DFT results

When the recoil ejection of Br from the surface of clean Si(100)-p(2×2) buckled-dimer surface after addition of 1.7 HBr per nm² (single trajectory, topmost Br bonded to 1 surface Si atom and given 5.03 eV of kinetic energy along the outward normal, 1.18 nm² supercell, T = 0 K) is calculated with r2SCAN molecular dynamics, the kinetic energy of Br along the surface normal at t = 16.19 fs is 4.19 eV, the kinetic energy of Br along the surface normal at t = 31.59 fs is 3.17 eV, the kinetic energy of Br along the surface normal at t = 51.39 fs is 2.16 eV, the kinetic energy of Br along the surface normal at t = 77.79 fs is 1.32 eV, the kinetic energy of Br along the surface normal at t = 106.39 fs is 0.96 eV and the kinetic energy of Br along the surface normal at t = 141.59 fs is 0.76 eV.
We ran r2SCAN molecular dynamics on the recoil ejection of Br from the surface of initially bare Mo(110), then modified (added Br: 4.8 per nm²) (kick along the outward normal to the Br atom, which has 3 Br-Mo bonds to the surface and is outermost, 0.84 nm² cell at 0 K, one trajectory after a recoil of 4.395 eV) (remark: the fragment may still share charge with the slab where its flight was stopped) and found that its kinetic energy of Br along the surface normal at t = 16.59 fs is 3.77 eV, its kinetic energy of Br along the surface normal at t = 35.61 fs is 2.79 eV, its kinetic energy of Br along the surface normal at t = 53.97 fs is 2.09 eV, its kinetic energy of Br along the surface normal at t = 79.98 fs is 1.44 eV, its kinetic energy of Br along the surface normal at t = 111.11 fs is 1.04 eV and its kinetic energy of Br along the surface normal at t = 140.53 fs is 0.85 eV.